Task: estimate the r2SCAN, with faces that a learned potential relaxed and DFT didn't result for Zr<sub>2</sub>NiS<sub>4</sub> (space group P-3m1).
Answer: 5 nm particle formation energy from slabs optimized with a machine learning potential rather than DFT -1.457 eV atom⁻¹